Within DD-PBE0 on HSE06 geometries, the point defect Zn(Y) in C-type Y2O3 (charge +1, spin 1, on the Y site with 6 O at a mean 2.28 Å, about C2 symmetry, nucleus: Y with 6 O at 2.24 to 2.33 Å, 2.26 Å from the atom with the most spin, mean of 2 alike) (remark: a lower, rearranged state exists; the isotropic part lacks core polarization) is found to have a ⁸⁹Y isotropic hyperfine coupling constant of 4.17 MHz and a ⁸⁹Y dipolar hyperfine coupling constant T (A∥ = A_iso + 2T) of 0.09 MHz.
An Y(Zr)-V(O) pair in HfZrO4 (space group Pc) (polar orthorhombic phase, Hf and Zr in alternate (001) planes, charge 0, spin 1/2, on the O site with 1 Hf and 2 Zr at a mean 2.11 Å, about C1 symmetry, nucleus: Y with 7 O at 2.20 to 3.00 Å, part of the defect, 3.82 Å from the atom with the most spin) was studied in r2SCAN on HSE06 geometries (remark: the isotropic part lacks core polarization), where its ⁸⁹Y isotropic hyperfine coupling constant equals -75.0 MHz and its ⁸⁹Y dipolar hyperfine coupling constant T (A∥ = A_iso + 2T) equals -6.80 MHz.
A C(O)-Y(Al) pair in alpha-Al2O3 (space group R-3c) (charge +1, spin 1/2, about C1 symmetry, nucleus: Y with 6 O at 2.06 to 3.06 Å and 1 C at 2.49 Å, part of the defect, 2.49 Å from the atom with the most spin) was studied in DD-PBE0 on HSE06 geometries (remark: a lower, rearranged state exists; the isotropic part lacks core polarization), where its ⁸⁹Y isotropic hyperfine coupling constant equals -23.9 MHz and its ⁸⁹Y dipolar hyperfine coupling constant T (A∥ = A_iso + 2T) equals -4.68 MHz.